With r²SCAN, we obtain for Ge2 Mg1 Sr3 (#72) an electron DOS mass mde of 0.62 m₀, a conduction band effective density of states Nc at 300 K of 1.2e+19 cm⁻³, an energy separation to the next conduction band of 0.12 eV, a hole mass of 0.78 m₀, a hole DOS effective mass of 0.84 m₀ and an effective density of states in the valence band at 300 K of 1.9e+19 cm⁻³.

Calculations on Gd3NbO4S3 (Pna21) with r²SCAN yield an electron DOS mass mde of 14 m₀, a conduction band effective density of states Nc at 300 K of 1.3e+21 cm⁻³, a separation between the lowest conduction band and the next one of the same spin of 0.00 eV, a hole mass of 1.2 m₀, a hole DOS effective mass of 1.9 m₀ and an effective density of states in the valence band at 300 K of 6.6e+19 cm⁻³.

Calculations on ytterbium(II) iodide (#164) with r2SCAN+rVV10 yield an electron DOS mass mde of 1.7 m₀, a conduction band effective density of states Nc at 300 K of 5.5e+19 cm⁻³, an energy separation to the next conduction band of 1.72 eV, a hole mass of 39 m₀, a hole DOS effective mass of 39 m₀ and an effective density of states in the valence band at 300 K of 6e+21 cm⁻³.

Calculations on C13H12N4O4 (P21) with r2SCAN+rVV10 yield an electron DOS mass mde of 12 m₀, a conduction band effective density of states Nc at 300 K of 1.1e+21 cm⁻³, an energy separation to the next conduction band of 0.00 eV, a hole mass of 4.8 m₀, a hole DOS effective mass of 4.5 m₀ and an effective density of states in the valence band at 300 K of 2.4e+20 cm⁻³.

With r2SCAN+rVV10, we obtain for C₄H₆N₄O₇ (#2) an electron DOS mass mde of 16 m₀, a conduction band effective density of states Nc at 300 K of 1.6e+21 cm⁻³, an energy separation to the next conduction band of 0.00 eV, a hole DOS effective mass of 19 m₀, an effective density of states in the valence band at 300 K of 2.1e+21 cm⁻³ and an energy separation between the two highest valence bands of 0.21 eV.

With r²SCAN, we obtain for sodium yttrium sulfate (#11) an electron DOS mass mde of 6.6 m₀, a conduction band effective density of states Nc at 300 K of 4.3e+20 cm⁻³, an energy separation to the next conduction band of 0.00 eV, a hole mass of 5.3 m₀, a hole DOS effective mass of 10 m₀ and an effective density of states in the valence band at 300 K of 8.4e+20 cm⁻³.

Calculations on Cs3RbK2H6 (C2/m) with r2SCAN+rVV10 yield an electron DOS mass mde of 1.1 m₀, a conduction band effective density of states Nc at 300 K of 2.8e+19 cm⁻³, an energy separation to the next conduction band of 0.36 eV, a hole mass of 0.98 m₀, a hole DOS effective mass of 1.1 m₀ and an effective density of states in the valence band at 300 K of 3e+19 cm⁻³.

Calculations on Li2HgAlF8 (Cmmm) with r²SCAN yield an electron DOS mass mde of 11 m₀, a conduction band effective density of states Nc at 300 K of 8.9e+20 cm⁻³, a separation between the lowest conduction band and the next one of the same spin of 4.27 eV, a hole mass of 1.5 m₀, a hole DOS effective mass of 9.8 m₀ and an effective density of states in the valence band at 300 K of 7.6e+20 cm⁻³.

With r²SCAN, we obtain for Mg4 N4 Ti1 (#2) an electron DOS mass mde of 0.52 m₀, a conduction band effective density of states Nc at 300 K of 9.4e+18 cm⁻³, an energy separation to the next conduction band of 0.71 eV, a hole mass of 3.6 m₀, a hole DOS effective mass of 4.9 m₀ and an effective density of states in the valence band at 300 K of 2.8e+20 cm⁻³.

Calculations on Ca5 Cd1 Se6 (#12) with r2SCAN+rVV10 yield an electron DOS mass mde of 0.36 m₀, a conduction band effective density of states Nc at 300 K of 5.3e+18 cm⁻³, an energy separation to the next conduction band of 1.40 eV, a hole mass of 1.1 m₀, a hole DOS effective mass of 2.0 m₀ and an effective density of states in the valence band at 300 K of 6.9e+19 cm⁻³.

Calculations on O8 Pu1 Rb1 V2 (#12) with r²SCAN yield an electron DOS mass mde of 23 m₀, a conduction band effective density of states Nc at 300 K of 2.7e+21 cm⁻³, a separation between the lowest conduction band and the next one of the same spin of 0.06 eV, an energy separation to the opposite-spin conduction band minimum of 0.40 eV, a hole mass of 3.1 m₀ and a hole DOS effective mass of 3.5 m₀.

With r2SCAN+rVV10, we obtain for Ba1 Mn1 Te4 Y1 (#11) an electron DOS mass mde of 1.9 m₀, a conduction band effective density of states Nc at 300 K of 6.6e+19 cm⁻³, a separation between the lowest conduction band and the next one of the same spin of 0.02 eV, a hole mass of 0.15 m₀, a hole DOS effective mass of 2.0 m₀ and an effective density of states in the valence band at 300 K of 7.1e+19 cm⁻³.

Calculations on I2 K1 Na1 (#166) with r2SCAN+rVV10 yield an electron DOS mass mde of 0.31 m₀, a conduction band effective density of states Nc at 300 K of 4.3e+18 cm⁻³, an energy separation to the next conduction band of 1.25 eV, a hole mass of 2.3 m₀, a hole DOS effective mass of 4.2 m₀ and an effective density of states in the valence band at 300 K of 2.2e+20 cm⁻³.

With r2SCAN+rVV10, we obtain for C₁₇H₁₂ClNO₅ (#2) an electron DOS mass mde of 9.9 m₀, a conduction band effective density of states Nc at 300 K of 7.8e+20 cm⁻³, an energy separation to the next conduction band of 0.09 eV, a hole mass of 28 m₀, a hole DOS effective mass of 8.8 m₀ and an effective density of states in the valence band at 300 K of 6.5e+20 cm⁻³.

Calculations on C₇H₉N₃O (#14) with r2SCAN+rVV10 yield an electron DOS mass mde of 2.7 m₀, a conduction band effective density of states Nc at 300 K of 1.1e+20 cm⁻³, an energy separation to the next conduction band of 0.04 eV, a hole mass of 4.8 m₀, a hole DOS effective mass of 7.6 m₀ and an effective density of states in the valence band at 300 K of 5.2e+20 cm⁻³.

Calculations on La5 Mn1 O16 Os3 (#2) with r2SCAN+U yield an electron DOS mass mde of 2.8 m₀, a conduction band effective density of states Nc at 300 K of 1.2e+20 cm⁻³, a separation between the lowest conduction band and the next one of the same spin of 0.01 eV, a hole mass of 9.0 m₀, a hole DOS effective mass of 6.6 m₀ and an effective density of states in the valence band at 300 K of 4.3e+20 cm⁻³.

Calculations on (C₂H₅N₄)(NO₃) (#9) with r2SCAN+rVV10 yield an electron DOS mass mde of 9.9 m₀, a conduction band effective density of states Nc at 300 K of 7.8e+20 cm⁻³, an energy separation to the next conduction band of 0.00 eV, a hole mass of 15 m₀, a hole DOS effective mass of 12 m₀ and an effective density of states in the valence band at 300 K of 1.1e+21 cm⁻³.

Calculations on Mn2(PO4)F (C2/c) with r2SCAN+U yield an electron DOS mass mde of 0.34 m₀, a conduction band effective density of states Nc at 300 K of 5.1e+18 cm⁻³, a separation between the lowest conduction band and the next one of the same spin of 1.17 eV, an energy separation to the opposite-spin conduction band minimum of 0.04 eV, a hole mass of 4.1 m₀ and a hole DOS effective mass of 6.4 m₀.

Calculations on Ce1 Cs1 Te2 (#194) with r2SCAN+rVV10 yield an electron DOS mass mde of 21 m₀, a conduction band effective density of states Nc at 300 K of 2.4e+21 cm⁻³, a separation between the lowest conduction band and the next one of the same spin of 0.00 eV, a hole DOS effective mass of 26 m₀, an effective density of states in the valence band at 300 K of 3.4e+21 cm⁻³ and a valence-band separation Ev1 − Ev2 within the VBM spin channel of 0.00 eV.

Calculations on As4 Co3 Mg3 O16 (#14) with r2SCAN+U yield an electron DOS mass mde of 1.3 m₀, a conduction band effective density of states Nc at 300 K of 3.9e+19 cm⁻³, a separation between the lowest conduction band and the next one of the same spin of 0.00 eV, a hole mass of 46 m₀, a hole DOS effective mass of 15 m₀ and an effective density of states in the valence band at 300 K of 1.5e+21 cm⁻³.

With r2SCAN+rVV10, we obtain for TiCl4·5H2O (C2/c) an electron DOS mass mde of 5.6 m₀, a conduction band effective density of states Nc at 300 K of 3.4e+20 cm⁻³, an energy separation to the next conduction band of 0.00 eV, a hole mass of 11 m₀, a hole DOS effective mass of 13 m₀ and an effective density of states in the valence band at 300 K of 1.2e+21 cm⁻³.

With r2SCAN+rVV10, we obtain for K3 Pa1 Sr2 Te6 (#12) an electron DOS mass mde of 24 m₀, a conduction band effective density of states Nc at 300 K of 2.9e+21 cm⁻³, an energy separation to the next conduction band of 0.12 eV, a hole mass of 2.8 m₀, a hole DOS effective mass of 6.8 m₀ and an effective density of states in the valence band at 300 K of 4.4e+20 cm⁻³.

With r2SCAN+rVV10, we obtain for Cl8 K1 Li1 Tl2 (#82) an electron DOS mass mde of 0.57 m₀, a conduction band effective density of states Nc at 300 K of 1.1e+19 cm⁻³, an energy separation to the next conduction band of 0.96 eV, a hole mass of 5.8 m₀, a hole DOS effective mass of 12 m₀ and an effective density of states in the valence band at 300 K of 9.9e+20 cm⁻³.

Calculations on Ac1 Cl6 Na2 Rb1 (#146) with r2SCAN+rVV10 yield an electron DOS mass mde of 0.46 m₀, a conduction band effective density of states Nc at 300 K of 7.9e+18 cm⁻³, an energy separation to the next conduction band of 0.59 eV, a hole mass of 12 m₀, a hole DOS effective mass of 17 m₀ and an effective density of states in the valence band at 300 K of 1.7e+21 cm⁻³.

With r2SCAN+rVV10, we obtain for Cl6 Na1 Pa1 Tl1 (#163) an electron DOS mass mde of 18 m₀, a conduction band effective density of states Nc at 300 K of 1.9e+21 cm⁻³, a separation between the lowest conduction band and the next one of the same spin of 0.00 eV, an energy separation to the opposite-spin conduction band minimum of 0.35 eV, a hole DOS effective mass of 22 m₀ and an effective density of states in the valence band at 300 K of 2.6e+21 cm⁻³.

With r²SCAN, we obtain for Al1 Ca2 F8 (#12) an electron DOS mass mde of 12 m₀, a conduction band effective density of states Nc at 300 K of 1e+21 cm⁻³, a hole mass of 18 m₀, a hole DOS effective mass of 18 m₀, an effective density of states in the valence band at 300 K of 1.9e+21 cm⁻³ and a valence-band separation Ev1 − Ev2 within the VBM spin channel of 0.01 eV.

With r²SCAN, we obtain for La2SeF4 (P42/mnm) an electron DOS mass mde of 2.5 m₀, a conduction band effective density of states Nc at 300 K of 1e+20 cm⁻³, an energy separation to the next conduction band of 0.04 eV, a hole mass of 1.9 m₀, a hole DOS effective mass of 2.7 m₀ and an effective density of states in the valence band at 300 K of 1.1e+20 cm⁻³.

With r2SCAN+rVV10, we obtain for Br1 H1 Hg1 Se1 (#8) an electron DOS mass mde of 0.30 m₀, a conduction band effective density of states Nc at 300 K of 4.1e+18 cm⁻³, an energy separation to the next conduction band of 3.01 eV, a hole mass of 0.81 m₀, a hole DOS effective mass of 2.2 m₀ and an effective density of states in the valence band at 300 K of 7.9e+19 cm⁻³.

With r2SCAN+U+rVV10, we obtain for Fe(NO₃)₃·5H₂O (#2) an electron DOS mass mde of 23 m₀, a conduction band effective density of states Nc at 300 K of 2.8e+21 cm⁻³, a separation between the lowest conduction band and the next one of the same spin of 0.00 eV, an energy separation to the opposite-spin conduction band minimum of 1.82 eV, a hole mass of 20 m₀ and a hole DOS effective mass of 12 m₀.

With r²SCAN, we obtain for Bi1 O14 P4 Ta1 (#14) an electron DOS mass mde of 2.3 m₀, a conduction band effective density of states Nc at 300 K of 8.9e+19 cm⁻³, an energy separation to the next conduction band of 0.33 eV, a hole mass of 4.6 m₀, a hole DOS effective mass of 6.2 m₀ and an effective density of states in the valence band at 300 K of 3.8e+20 cm⁻³.

Calculations on Bi3 Fe4 La1 O12 (#6) with r2SCAN+U yield an electron DOS mass mde of 4.5 m₀, a conduction band effective density of states Nc at 300 K of 2.4e+20 cm⁻³, a separation between the lowest conduction band and the next one of the same spin of 0.01 eV, a hole mass of 2.2 m₀, a hole DOS effective mass of 3.7 m₀ and an effective density of states in the valence band at 300 K of 1.8e+20 cm⁻³.

With r2SCAN+rVV10, we obtain for Na5Br4Cl (Immm) an electron DOS mass mde of 0.34 m₀, a conduction band effective density of states Nc at 300 K of 5e+18 cm⁻³, an energy separation to the next conduction band of 1.91 eV, a hole mass of 2.0 m₀, a hole DOS effective mass of 3.3 m₀ and an effective density of states in the valence band at 300 K of 1.5e+20 cm⁻³.